Calculated properties

O vacancy with 2 added H atoms near the amorphous HfO₂/amorphous SiO₂ interface, distance from interface 1 into the amorphous HfO₂: 2.7 Å by hybrid DFT (HSE06) (remark: one site in one model; the passivant doesn't stay bonded at the defect; this method missed its lab check) => A_iso(177Hf) of the atom with the highest spin population, q = +3 163.4 MHz